Calculated properties

| compound | space group | case | theory | remark | ¹⁷O HFC principal value A_ii (lowest in magnitude) [MHz] | ¹⁷O HFC principal value A_ii (second largest in magnitude) [MHz] | largest-magnitude principal value of the ¹⁷O hyperfine tensor [MHz] | core spin-polarisation contribution to A_iso(¹⁷O) [MHz] |
|---|---|---|---|---|---|---|---|---|
| α-quartz silica | P3221, No. 154 | Li_{i} defect, charge 0, spin 1/2, about C1 symmetry, nucleus: O with 2 Si at 1.61 to 1.63 Å, 3.29 Å from the atom with the most spin | HSE | this charge is never the stable one; its structure isn't quite that of the measured centre | -12.1 | -12.3 | -18.4 | 1.18 |
| monoclinic hafnium oxide | - | Al_{Hf} defect, charge +1, spin 1, about C1 symmetry, nucleus: O with 3 Hf at 2.05 to 2.15 Å, 4.65 Å from the atom with the most spin | HSE | a lower, rearranged state exists | 0.66 | 0.86 | -21.4 | 6.20 |